Computed values

Task: estimate the GGA-PBEsol result for the (110) facet of rock salt PbSe (8.6 Å thick).
Answer: mean distance to the nearest neighbour 2.843 Å, distance between the film's outermost nuclei 6.310 Å and shortest distance between two atoms 2.837 Å